Calculated properties

According to rev-vdW-DF2, Ga2Se2Te (#166) (constrained to the Sb2Se2Te lattice) has a mean NN distance of 2.746 angstrom and a ⟨d_NN⟩ (Ga site, 6-fold coordination) of 2.876 angstrom. According to PBEsol, CuAlAs2P2 (#5) (-1.5% equibiaxial strain in (001), other strain components zero) has a mean NN distance of 2.315 angstrom, a minimum first-shell distance around As of 2.326 angstrom and a maximum first-shell bond length around arsenic of 2.516 angstrom. At the r2SCAN level, Si3C (P-4m2) (+3.6% biaxial strain in the (001) plane, other dimensions held) shows a mean NN distance of 2.116 angstrom, a minimum first-shell distance around Si of 2.053 angstrom and a maximum first-shell bond length around silicon of 2.305 angstrom. According to PBE, a 2D sheet of gallium monosulfide (GaS) (in-plane uniaxial ε = +6%, ⊥ shortest lattice translation, other dimensions kept constant) has a mean NN distance of 2.389 angstrom, a vertical distance between the top and bottom atoms of 4.564 angstrom, a minimum first-shell distance around S of 2.389 angstrom and a maximum first-shell bond length around sulfur of 2.434 angstrom.